Simulation summary

1. Hg2Zn3S4Se in Imm2: Stillinger-Weber (force field) compression modulus 75 GPa
2. ZnPtSc in I4mm, No. 107: PET-OMat-S (machine-learned potential) elastic stiffness c44 44.96 GPa, Poisson's ratio (Voigt–Reuss–Hill average) 0.332
3. InIrHfMg in F-43m, No. 216: PBEsol min. optical phonon freq. at Γ (imag. as negative) 77.10 1/cm
4. Ge7Si3 in R3m, No. 160: PBEsol hole effective mass (harmonic mean over directions) 0.092 m0, Voigt–Reuss–Hill shear modulus 53.90 GPa, E_Hill 130.7 GPa, elastic stiffness c11 155.6 GPa, elastic stiffness c12 40.79 GPa
5. Sn3Ge5 in P-4m2, No. 115, under biaxial strain of +1.5% in the (110) plane: LDA electronic DOS in a window of about ±0.2 eV centered on the Fermi energy 0.087 states/eV per atom
6. In8P5Sb3 in Pm, No. 6: r2SCAN+SOC (remark: doubtful: it includes the strain energy of another functional's geometry) E_form -0.28 eV per atom
7. HfRb2IBr5 in I4mm, No. 107: r2SCAN+D3(BJ) mean high-frequency relative permittivity 3.373, zero-frequency electronic refractive index (directional average) 1.837, n_e − n_o 0.036
8. GaNb2SnSb2 in P-4m2, No. 115: LDA E_form -0.33 eV per atom
9. Zn7SeTe6 in R3m, No. 160: PBEsol theoretical smallest valence-to-conduction band gap at the same k-point 0.732 eV
10. Ga6InP5As2 in R3m, No. 160, -0.75% strain applied along the [11-20] axis: PET-OMat-S (machine-learned potential) (remark: without LO-TO splitting) ω_max(Γ) 363 1/cm
11. Al5NAs3Sb in Cm, No. 8: r²SCAN atomic volume 20.8 Å^3/atom
12. Mo2S3Te in P3m1, No. 156: BEEF-vdW theoretical VBM–CBM gap 0.00 eV
13. MgLiH3 in R3c, No. 161: LDA (remark: doubtful: it includes the strain energy of another functional's geometry) E_form -0.40 eV per atom
14. Ru2MoMn3 in P4/mmm, No. 123: LDA (remark: doubtful) net magnetization 1.19 μB/atom
15. Al4NP2As in Pm, No. 6: HSE06 theoretical smallest valence-to-conduction band gap at the same k-point 0.490 eV
16. Sn4Mn4InLi3 in I4mm, No. 107: r²SCAN atomic volume 21.3 Å^3/atom